Computed values

Task: estimate the r2SCAN+rVV10 result for C22H34MnN6O12 (P-1).
Answer: C11 33.5 GPa, C12 15.3 GPa, C13 14.7 GPa, C22 29.7 GPa, C23 18.1 GPa and C33 59.5 GPa